{"formula": "junction between GaAs and Al0.625Ga0.375As, pseudomorphic on AlAs0.8125Sb0.1875(001)", "xc": "HSE06 + spin-orbit coupling", "electron barrier from GaAs into Al0.625Ga0.375As [eV]": 0.403, "hole barrier from GaAs into Al0.625Ga0.375As [eV]": 0.374, "calculated band gap of GaAs [eV]": 1.030, "calculated band gap of Al0.625Ga0.375As [eV]": 1.806}
{"formula": "junction between PbZr0.25Sn0.75O3 and K0.5Ag0.5TaO3, pseudomorphic on CaZr0.5Sn0.5O3(001)", "xc": "a dielectric-dependent hybrid + spin-orbit coupling", "remark": "this method failed a lab check: barrier for electrons", "electron barrier from PbZr0.25Sn0.75O3 into K0.5Ag0.5TaO3 [eV]": -0.116}
{"formula": "junction between In0.6875Al0.3125As and GaSb, pseudomorphic on GaSb(001)", "xc": "HSE06 + spin-orbit coupling", "electron barrier from In0.6875Al0.3125As into GaSb [eV]": 0.495, "hole barrier from In0.6875Al0.3125As into GaSb [eV]": -0.609, "calculated band gap of In0.6875Al0.3125As [eV]": 0.704, "calculated band gap of GaSb [eV]": 0.589}
{"formula": "In0.75Ga0.25As0.5625Sb0.4375/In0.125Al0.875Sb on GaSb(001)", "xc": "HSE06 + spin-orbit coupling", "electron barrier from In0.75Ga0.25As0.5625Sb0.4375 into In0.125Al0.875Sb [eV]": 1.111, "hole barrier from In0.75Ga0.25As0.5625Sb0.4375 into In0.125Al0.875Sb [eV]": 0.071, "calculated band gap of In0.75Ga0.25As0.5625Sb0.4375 [eV]": 0.170, "calculated band gap of In0.125Al0.875Sb [eV]": 1.352}